{"compound": "La-Sc-Zn compound LaSc2Zn9", "space_group": "No. 166", "method": "r²SCAN", "CIELAB lightness L*": 78, "a* (CIELAB colour)": 3, "b* value": 3, "chroma in the CIE L*a*b* colour space": 4}
{"compound": "BaNiTeO6", "space_group": "No. 149", "method": "r²SCAN+U", "in-plane electron effective mass m*_ab [m_0]": 1.8, "electron effective mass along c [m_0]": 4.5}
{"compound": "cerium cobalt arsenide CeCo2As2", "space_group": "No. 139", "method": "r²SCAN", "reflectivity (450 nm) [%]": 42, "reflectivity (550 nm) [%]": 50, "reflectivity (633 nm) [%]": 52, "reflectivity (650 nm) [%]": 53}
{"compound": "nickel ruthenium sulfide NiRuS4", "space_group": "No. 14", "method": "r²SCAN", "maximum spin moment within an atomic sphere [Bohr magnetons]": 1.24, "energy difference E_non-AM − E_AM between the most stable non-altermagnetic and altermagnetic orders [meV per magnetic atom]": -3.3}
{"compound": "La3Cu6Ga5", "space_group": "Immm", "method": "r²SCAN", "imaginary part of the interband dielectric function at 0.5 eV": 84, "imaginary part of the interband dielectric function at 0.75 eV": 57, "imaginary part of the interband dielectric function at 1 eV": 37, "imaginary part of the interband dielectric function at 1.25 eV": 27, "imaginary part of the interband dielectric function at 1.5 eV": 23, "imaginary part of the interband dielectric function at 2 eV": 18}
{"compound": "Cs2CaMgAs2", "space_group": "P-4m2", "method": "r²SCAN+rVV10", "shear modulus [GPa]": 14.8, "elastic modulus [GPa]": 37.2, "Poisson's ratio σ": 0.26, "density [g/cm^3]": 4.01, "bulk modulus −V(∂P/∂V) [GPa]": 25.1, "universal elastic anisotropy index": 0.86}
{"compound": "Mn2(SO3)(OH)2", "space_group": "Pnma", "method": "r²SCAN+U", "magnitude of e²qQ/h at the H site [MHz]": 0.295, "frequency of the uppermost H NQR line [MHz]": 0.223, "electric field gradient V_zz at S [×10²¹ V/m²]": -20.0, "EFG asymmetry parameter η at the S site": 0.02, "magnitude of e²qQ/h at the S site [MHz]": 33.5, "frequency of the uppermost S NQR line [MHz]": 16.8}
{"compound": "TiBiH", "space_group": "P4/nmm", "method": "r²SCAN+rVV10", "site-projected magnetic moment of Ti [Bohr magnetons]": 0.08}
{"compound": "lithium cobalt bromide Li2CoBr4", "space_group": "No. 10", "method": "r²SCAN+U", "hole effective mass along the b axis [m_0]": 0.55, "effective hole mass m_h parallel to [101] [m_0]": 6.7}
{"compound": "Hg-Tl compound Hg2Tl7", "space_group": "No. 164", "method": "r²SCAN", "mean Hg Bader volume [Å³]": 29.3, "mean Tl Bader volume [Å³]": 29.4}
{"compound": "radium gallium nitride Ra3GaN3", "space_group": "No. 176", "method": "r²SCAN+rVV10", "imaginary part of the interband dielectric function at 0.5 eV": 0.75, "imaginary part of the interband dielectric function at 0.75 eV": 2.5, "imaginary part of the interband dielectric function at 1 eV": 2.8, "imaginary part of the interband dielectric function at 1.25 eV": 3.3, "imaginary part of the interband dielectric function at 1.5 eV": 4.3, "imaginary part of the interband dielectric function at 2 eV": 3.2}
{"compound": "ZnAlF5·2H2O", "space_group": "No. 74", "method": "r²SCAN", "magnitude of e²qQ/h at the Al site [MHz]": 5.04, "frequency of the uppermost Al NQR line [MHz]": 1.51, "electric field gradient V_zz at O [×10²¹ V/m²]": -16.5, "EFG asymmetry parameter η at the O site": 0.51, "magnitude of e²qQ/h at the O site [MHz]": 10.2, "frequency of the uppermost O NQR line [MHz]": 2.93}
{"compound": "scandium chromium nickel carbide Sc2Cr4Ni3C3", "space_group": "No. 15", "method": "r²SCAN", "Drude plasma energy ħΩ_p [eV]": 1.95, "Fermi-surface rms average of v_F [×10⁵ m/s]": 1.63, "ρλ [×10⁻¹⁶ Ω m²]": 23.0, "lowest Drude plasma frequency [eV]": 1.36, "largest principal value of ω_p [eV]": 2.25, "ρλ along the most favorable axis [×10⁻¹⁶ Ω m²]": 18.5}
{"compound": "Fe2CrAl", "space_group": "Fm-3m", "method": "r²SCAN", "V/N [Å³ per atom]": 12}
{"compound": "rubidium chromium sulfide RbCr3S3", "space_group": "No. 176", "method": "r²SCAN", "site-averaged Cr spin moment (incl. induced contributions) [Bohr magnetons]": 3.43}
{"compound": "Nb4CAs2", "space_group": "No. 55", "method": "r²SCAN", "Re ε_r at 633 nm wavelength": 1.8, "imaginary permittivity ε″ at 633 nm": 22}